Computed values

Within r2SCAN+rVV10, the reaction Ga(OH)* + 2 F* → Ga vacancy + GaF2(OH)(g) at a top Ga atom (originally bonded to 3 F and 2 O) on fluorinated β-Ga2O3(010), with 11.6 F per nm² (1.37 nm² cell) (remark: not checked against measurements; the surface is metastable, as it has a lower form) is found to have an energy to desorb the etch product of 5.22 eV.

The reaction Hf(CH3COO)4* + 4 H* (on O) → Hf vacancy holding 4 H + Hf(CH3COO)4(g) at a top Hf atom (originally bonded to 6 O) on bare monoclinic HfO2(-111) (1.31 nm² cell) was studied in rev-vdW-DF2//r2SCAN+rVV10 (remark: not checked against measurements; a state may be metastable; crowded by its periodic images; the last uptake includes an O atom's return to its site), where its energy to desorb the etch product equals 4.81 eV.

Within rev-vdW-DF2//r2SCAN+rVV10, the reaction Al(acac)* + 2 F* → AlF2(acac)(g) at the added Al atom (originally bonded to 5 F) on α-AlF3(01-12) with one added AlF3 unit (1.92 nm² cell) (remark: not checked against measurements; a state may be metastable) is found to have an energy to desorb the etch product of 2.44 eV.

Within ωB97M-V//r2SCAN+rVV10, the reaction Ni(THF)* + 2 Cl* → Ni vacancy + NiCl2(THF)(g) at a top Ni atom (originally bonded to 5 Cl) on NiCl₂(101̄4) (1.44 nm² supercell) (remark: not checked against measurements) is found to have an energy to desorb the etch product of 3.53 eV.

The reaction Mg(acac)* + F* → Mg vacancy + MgF(acac)(g) at a top Mg atom (originally bonded to 5 F) on MgF₂(110) (1.58 nm² supercell) was studied in HSE06-D3(BJ)//r2SCAN+rVV10 (remark: not checked against measurements), where its energy to desorb the etch product equals 5.49 eV.

The reaction HfI3* + F* → Hf vacancy + HfFI3(g) at a top Hf atom (originally bonded to 5 F and 1 O) on amorphous HfO₂ with 6.7×10¹⁴ F atoms/cm² (1.19 nm² supercell) was studied in HSE06-D3(BJ)//r2SCAN+rVV10 (remark: not checked against measurements; a state may be metastable; one patch of a glass that a learned potential made; the surface is metastable, as it has a lower form), where its energy to desorb the etch product equals 4.26 eV.

Within rev-vdW-DF2//r2SCAN+rVV10, the reaction InCl3(PEt3)2* + 3 H* (on O) → In vacancy holding 3 H + InCl3(PEt3)2(g) at a top In atom (originally bonded to 5 O) on In₂O₃ (bixbyite), (111) surface, no adsorbates (1.78 nm² supercell) (remark: not checked against measurements; a state may be metastable) is found to have an energy to desorb the etch product of 2.30 eV.

The reaction Co(HCOO)* + Cl* → Co vacancy + CoCl(HCOO)(g) at a top Co atom (originally bonded to 5 Cl) on CoCl₂(101̄4) (1.49 nm² supercell) was studied in r2SCAN+rVV10 (remark: not checked against measurements), where its energy to desorb the etch product equals 2.91 eV.

The reaction ScBr* + 2 F* → Sc vacancy + ScF2Br(g) at a top Sc atom (originally bonded to 5 F) on fivefold-coordinated site on ScF₃(100) (1.62 nm² supercell) was studied in rev-vdW-DF2//r2SCAN+rVV10 (remark: not checked against measurements; the vacancy's form may be peculiar to r2SCAN+rVV10), where its energy to desorb the etch product equals 5.10 eV.

Within ωB97M-V//r2SCAN+rVV10, the reaction Zn(acac)2* + 2 H* (on O) → Zn vacancy holding 2 H + Zn(acac)2(g) at a top Zn atom (originally bonded to 3 O) on clean (101̄0)-oriented slab of wurtzite ZnO (1.34 nm² supercell) (remark: not checked against measurements; a state may be metastable; crowded by its periodic images) is found to have an energy to desorb the etch product of 3.30 eV.

The reaction HfBr4* → Hf vacancy + HfBr4(g) at a top Hf atom (originally bonded to 6 F) on HfF₄(100) (1.52 nm² supercell) was studied in RPBE//r2SCAN+rVV10 (remark: not checked against measurements; a state may be metastable), where its energy to desorb the etch product equals -0.35 eV.

The reaction AlH* + 2 F* → Al vacancy + AlHF2(g) at a top Al atom (originally bonded to 2 O and 2 F) on amorphous Al₂O₃ with 7.2×10¹⁴ F atoms/cm² (1.11 nm² supercell) was studied in r2SCAN+rVV10 (remark: not checked against measurements; one patch of a glass that a learned potential made; the surface is metastable, as it has a lower form), where its energy to desorb the etch product equals 3.13 eV.